Simulation summary

When TiMo<sub>2</sub>B<sub>2</sub> [P4/mbm, no. 127] is calculated with DFT (r2SCAN), the permittivity at 633 nm (ε1) is 6.3 and the permittivity at 633 nm (ε2) is 30.
When Pd<sub>2</sub>IrTe<sub>2</sub> [Ibam, no. 72] is calculated with DFT (r2SCAN), the permittivity at 633 nm (ε1) is 0.69 and the permittivity at 633 nm (ε2) is 21.
We ran DFT (r2SCAN) on MnNi<sub>4</sub>Pt<sub>4</sub> [I4/mmm, no. 139] and found that its permittivity at 633 nm (ε1) is -10 and its permittivity at 633 nm (ε2) is 23.
We ran DFT (r2SCAN) on Y<sub>3</sub>Ni<sub>3</sub>Ir [Cmcm, no. 63] and found that its permittivity at 633 nm (ε1) is -1.3 and its permittivity at 633 nm (ε2) is 22.
When La<sub>6</sub>SbAs<sub>3</sub>Se<sub>2</sub> [C2/m, no. 12] is calculated with r2SCAN+rVV10, the permittivity at 633 nm (ε1) is 9.0 and the permittivity at 633 nm (ε2) is 4.8.
When MoFeRhPt [I-4m2, no. 119] is calculated with DFT (r2SCAN), the permittivity at 633 nm (ε1) is 6.3 and the permittivity at 633 nm (ε2) is 37.
When SrYPd<sub>2</sub> [P4/mmm, no. 123] is calculated with DFT (r2SCAN), the permittivity at 633 nm (ε1) is -6.3 and the permittivity at 633 nm (ε2) is 13.
When Nb2Rh9Zn [P4/mmm] is calculated with DFT (r2SCAN), the permittivity at 633 nm (ε1) is -2.4 and the permittivity at 633 nm (ε2) is 40.
We ran DFT (r2SCAN) on MgZr<sub>3</sub> [P4/mmm, no. 123] and found that its permittivity at 633 nm (ε1) is -6.3 and its permittivity at 633 nm (ε2) is 22.
When MgAg<sub>2</sub>Al [Fm-3m, no. 225] is calculated with DFT (r2SCAN), the permittivity at 633 nm (ε1) is 5.7 and the permittivity at 633 nm (ε2) is 29.
When Ba<sub>2</sub>InBiP [P2<sub>1</sub>/m, no. 11] is calculated with r2SCAN+rVV10, the permittivity at 633 nm (ε1) is 7.9 and the permittivity at 633 nm (ε2) is 7.5.
We ran DFT (r2SCAN) on Au7In2Ge2 [C2/m] and found that its permittivity at 633 nm (ε1) is -19 and its permittivity at 633 nm (ε2) is 28.
We ran DFT (r2SCAN) on MgRhCuIn [F-43m, no. 216] and found that its permittivity at 633 nm (ε1) is -5.0 and its permittivity at 633 nm (ε2) is 8.3.
We ran DFT (r2SCAN) on La<sub>2</sub>Mg<sub>16</sub>Al [R3m, no. 160] and found that its permittivity at 633 nm (ε1) is -21 and its permittivity at 633 nm (ε2) is 21.
When SrZn4 [I4/mmm] is calculated with DFT (r2SCAN), the permittivity at 633 nm (ε1) is -13 and the permittivity at 633 nm (ε2) is 14.
We ran DFT (r2SCAN) on Pd<sub>2</sub>CuGa [P4/mmm, no. 123] and found that its permittivity at 633 nm (ε1) is -7.2 and its permittivity at 633 nm (ε2) is 19.